First-principles data

Ca$_2$La$_4$Sn$_2$AsN (I4/mmm) was studied in HSE06, where its average DOS within approximately ±0.2 eV of the Fermi level equals 0.463 states/eV per atom.
Within SevenNet-l3i5 (machine-learned potential), W$_2$Co$_3$Cu (R$\bar{3}$m) is found to have a wavenumber of the lowest-lying optical phonon at the Brillouin zone centre (negative if imaginary) of -43.55 1/cm.
Within r²SCAN, Ge$_4$Sn (C2/m) is found to have a ρ of 5.407 g/cc, an average nearest-neighbor distance ⟨d$_{NN}$⟩ of 2.490 Å, a unit-cell parameter a of 21.51 Å, a unit-cell parameter b of 4.138 Å, a lattice parameter c of 5.869 Å and an interaxial angle β in the conventional cell of 105.7 deg.
Within GGA-PBEsol, Ca$_6$S$_5$ (C2/m) (remark: without LO-TO splitting) is found to have a highest Γ-point phonon frequency of 264 1/cm.
Mg$_3$Zn$_2$O$_5$ (R$\bar{3}$m) was studied in GAM, where its conduction-band effective mass equals 0.29 m₀.
Within HSE03, MgSc2Ga (Fm-3m) is found to have an average DOS within approximately ±0.2 eV of the Fermi level of 0.519 states/eV per atom and an average band velocity magnitude at E$_F$ of 3.924 10⁵ m/s.
Cd$_6$S$_5$Se (C222) was studied in r2SCAN+rVV10, where its computed energy band gap equals 1.4 eV.
ZrCuGa$_2$ (P4/mmm) (under an applied pressure of 1.5 GPa) was studied in WC, where its average DOS within approximately ±0.2 eV of the Fermi level equals 0.355 states/eV per atom and its average band velocity magnitude at E$_F$ equals 5.978 10⁵ m/s.
TaWTi$_2$C$_4$ (R3m) was studied in r2SCAN+SOC, where its atomic volume equals 10 Å^3/atom.
Within PBEsol+DMFT, SmRh3B (Pm-3m) is found to have a largest paramagnetic-state d-shell local moment at long times of 0.111 μ_B, a highest instantaneous on-site magnetic moment of the d electrons of 1.222 μ_B and a quasiparticle mass enhancement 1/Z of 1.192.
Within r2SCAN+rVV10, ZrZnCu$_4$ (F$\bar{4}$3m) is found to have a formation energy of -0.2 eV atom⁻¹.
Within LDA, XA-type Fe$_2$CoSi (ε$_{biax}$ = -0.75% in the (001) plane) is found to have an average DOS within approximately ±0.2 eV of the Fermi level of 0.614 states/eV per atom, an average band velocity magnitude at E$_F$ of 2.995 10⁵ m/s, an electron spin polarization in an energy window around E$_F$ of -1.86 %, a largest atomic spin magnetic moment of 2.444 μ_B, an energy relative to the unstrained structure of 0.880 meV atom⁻¹ and a ⟨σ$_∥$⟩ (tension positive) of -1.804 GPa.
Re$_3$Si$_4$ (I4/mmm) was studied in r2SCAN-L, where its atomic volume equals 13 Å^3/atom.
ScAl$_3$N$_4$ (Amm2) was studied in DD-PBE0, where its computed energy band gap equals 4.3 eV.
PdNi$_2$Al (P4/mmm) was studied in r²SCAN (remark: without LO-TO splitting), where its highest Γ-point phonon frequency equals 307 1/cm.
ScInAl2O6 (P-3m1) was studied in r²SCAN, where its hole eff. mass (directional harmonic avg.) equals 1.598 m₀.
Within HSE06, Zr$_2$CoSi$_2$ (C2/m) is found to have an atomic volume of 16 Å^3/atom.
PbSiGe$_6$ (I$\bar{4}$) was studied in LDA, where its atomic volume equals 23 Å^3/atom.
MgHgTe$_2$ (P$\bar{4}$m2) (ε$_{biax}$ = -0.5% in the (001) plane) was studied in LDA (VWN), where its computed E$_g$^dir equals 0.437 eV.
Ba$_2$LuO$_3$Cl (P4/nmm) was studied in LDA (remark: doubtful: it includes the strain energy of another functional's geometry), where its formation energy equals -3.3 eV atom⁻¹.
Li2Ba2ZrS5 (C2/m) (+1% biaxial strain in the (001) plane) was studied in WC, where its computed energy band gap equals 0.8 eV.
Within HLE17, monoclinic PbHg2TeSSe (P2_1) is found to have a conduction-band effective mass of 0.39 m₀.
Within GGA-PBEsol, MgZrAu2 (P63/mmc) is found to have a bulk resistivity at room temperature of 63 μΩ cm.
Within r²SCAN, CaHgF$_4$ (P4/mmm) is found to have a conduction-band effective mass of 0.52 m₀.
CdZn$_2$Ga (P4/mmm) was studied in WC, where its formation energy equals 0.1 eV atom⁻¹.
Within GGA-PBEsol, RbPtO6I (P312) (-1.6% biaxial strain in the (11-20) plane) is found to have a wavenumber of the lowest-lying optical phonon at the Brillouin zone centre (negative if imaginary) of 71.65 1/cm, a mean high-frequency relative permittivity of 4.200 and a n$_{avg}$ (long-wavelength limit, mean over directions) of 2.049.
Within GGA-PBEsol, Au$_2$Ge$_2$BiSb (Pm) (under uniaxial strain of -0.5% in the [001] direction) is found to have an atomic volume of 22 Å^3/atom.
Within PET-MAD-S 1.6 (machine-learned potential), MgCdZn3Se5 (R3m) is found to have an atomic volume of 25 Å^3/atom.
Within GFN1-xTB (tight binding), In$_2$Ga$_3$As$_4$Sb (R3m) (ε$_{biax}$ = -2% in the (0001) plane) is found to have an energy relative to the unstrained structure of 6.366 meV atom⁻¹ and a ⟨σ$_∥$⟩ (tension positive) of -2.021 GPa.
Within PBEsol0+SOC, Mg$_2$Si$_2$PSb$_3$ (C2) is found to have a Debye temperature derived from elastic moduli of 285.5 K.
Pb$_2$Cd$_2$S$_3$Te (Cm) (uniaxial [010] strain of +1.6%, laterally clamped) was studied in PET-MAD-S 1.6 (machine-learned potential), where its energy relative to the unstrained structure equals 1.952 meV atom⁻¹ and its applied uniaxial stress (σ > 0 for tension) equals 1.503 GPa.
ScPdCuSn (F-43m) was studied in r2SCAN+SOC, where its average DOS within approximately ±0.2 eV of the Fermi level equals 0.341 states/eV per atom and its average band velocity magnitude at E$_F$ equals 5.588 10⁵ m/s.